{"compound": "ScAlO3", "space_group": "C2/m", "system": "-0.8% biaxial strain in the (001) plane", "method": "DFT (PBEsol)", "lowest optical phonon frequency at Γ (imaginary shown as negative) [cm-1]": 108.4, "⟨ε∞⟩": 3.813, "isotropically averaged refractive index n(λ → ∞)": 1.953}
{"compound": "Mg2HgSeTe2", "space_group": "I-4m2", "system": "+3.6% biaxial strain in the (001) plane", "method": "DFT (PBE)", "lowest optical phonon frequency at Γ (imaginary shown as negative) [cm-1]": 26.98}
{"compound": "trigonal ordered InSb₀.₅As₀.₅", "space_group": "P3m1, No. 156", "method": "r2SCAN meta-GGA", "lowest optical phonon frequency at Γ (imaginary shown as negative) [cm-1]": 29.33}
{"compound": "trigonal SnGeCO", "space_group": "P3m1, No. 156", "method": "SevenNet-0 (machine-learned potential)", "lowest optical phonon frequency at Γ (imaginary shown as negative) [cm-1]": 28.55}
{"compound": "tetragonal B₂PN", "space_group": "P4̄m2, No. 115", "system": "(001)-plane biaxial strain: -2.4%, cell clamped out of plane", "method": "GFN1-xTB (tight binding)", "lowest optical phonon frequency at Γ (imaginary shown as negative) [cm-1]": 387.2}
{"compound": "TlAlSb2", "space_group": "P-4m2", "system": "on the lattice of InAlSb2", "method": "DFT (PBE)", "lowest optical phonon frequency at Γ (imaginary shown as negative) [cm-1]": 30.64}
{"compound": "wurtzite AlN", "space_group": "P63mc", "system": "-0.5% biaxial strain in the (0001) plane", "method": "MACE-MPA-0 (machine-learned potential)", "lowest optical phonon frequency at Γ (imaginary shown as negative) [cm-1]": 221.6}
{"compound": "wurtzite BP", "system": "[112̄0] axis strained uniaxially by +1.5%", "method": "DFT (PBE)", "lowest optical phonon frequency at Γ (imaginary shown as negative) [cm-1]": 213.9}
{"compound": "spinel ZnSc₂O₄", "method": "SevenNet-0 (machine-learned potential)", "lowest optical phonon frequency at Γ (imaginary shown as negative) [cm-1]": 113.2}
{"compound": "monoclinic Ta₂MoVC₄", "space_group": "C2/m, No. 12", "method": "MACE-MPA-0 (machine-learned potential)", "lowest optical phonon frequency at Γ (imaginary shown as negative) [cm-1]": 62.80}
{"compound": "rhombohedral ordered Si₀.₅Ge₀.₅", "space_group": "R3m, No. 160", "system": "-0.5% biaxial strain parallel to (0001)", "method": "DFT (PBEsol)", "lowest optical phonon frequency at Γ (imaginary shown as negative) [cm-1]": 80.41}
{"compound": "Sn2GeSiO8", "space_group": "P3", "method": "SevenNet-l3i5 (machine-learned potential)", "lowest optical phonon frequency at Γ (imaginary shown as negative) [cm-1]": -78.88}
{"compound": "trigonal ordered ZnS₀.₅Se₀.₅", "space_group": "P3m1, No. 156", "system": "under an applied pressure of 2 GPa", "method": "PET-OMat-S+D3(BJ) (machine-learned potential)", "lowest optical phonon frequency at Γ (imaginary shown as negative) [cm-1]": 41.93}
{"compound": "rhombohedral ordered Ga₀.₇₅Al₀.₂₅Bi", "space_group": "R3m, No. 160", "method": "PET-OMAD-S (machine-learned potential)", "lowest optical phonon frequency at Γ (imaginary shown as negative) [cm-1]": 20.24}
{"compound": "monoclinic HfZrS₂Se₂", "space_group": "Pm, No. 6", "system": "[010] axis strained uniaxially by +0.8%", "method": "PET-OMat-S+D3(BJ) (machine-learned potential)", "lowest optical phonon frequency at Γ (imaginary shown as negative) [cm-1]": 68.00}
{"compound": "rhombohedral SrCaSTe", "space_group": "R3m, No. 160", "method": "MACE-MPA-0 (machine-learned potential)", "lowest optical phonon frequency at Γ (imaginary shown as negative) [cm-1]": 93.94}
{"compound": "rhombohedral Cd₂Mg₂ZnTe₅", "space_group": "R3m, No. 160", "method": "SevenNet-0 (machine-learned potential)", "lowest optical phonon frequency at Γ (imaginary shown as negative) [cm-1]": 21.35}
{"compound": "orthorhombic YTaO₄", "space_group": "Cmmm, No. 65", "method": "SevenNet-l3i5 (machine-learned potential)", "lowest optical phonon frequency at Γ (imaginary shown as negative) [cm-1]": -132.7}
{"compound": "α-NaFeO2-type NaInO2", "space_group": "R-3m", "system": "on the lattice of CuInO2", "method": "PET-OMat-S (machine-learned potential)", "lowest optical phonon frequency at Γ (imaginary shown as negative) [cm-1]": -267.1}
{"compound": "TaNbO4", "space_group": "Cmmm", "method": "CHGNet 0.3.0 (machine-learned potential)", "lowest optical phonon frequency at Γ (imaginary shown as negative) [cm-1]": 43.71}
{"compound": "InBN2", "space_group": "R3m", "system": "at 8 GPa", "method": "PET-OMat-S (machine-learned potential)", "lowest optical phonon frequency at Γ (imaginary shown as negative) [cm-1]": 185.4}
{"compound": "tetragonal CoNiSi₄", "space_group": "P4/mmm, No. 123", "system": "under an applied pressure of 1.5 GPa", "method": "GFN1-xTB (tight binding)", "lowest optical phonon frequency at Γ (imaginary shown as negative) [cm-1]": -31.34}
{"compound": "tetragonal ordered Hg₀.₇₅Zn₀.₂₅Te", "space_group": "P4̄m2, No. 115", "system": "-1.2% biaxial strain parallel to (001)", "method": "Stillinger-Weber (force field)", "lowest optical phonon frequency at Γ (imaginary shown as negative) [cm-1]": 35.25}
{"compound": "hexagonal AlSn", "space_group": "P6̄m2, No. 187", "system": "uniaxial [0001] strain of -4.5%, laterally clamped", "method": "DFT-LDA", "lowest optical phonon frequency at Γ (imaginary shown as negative) [cm-1]": 140.1}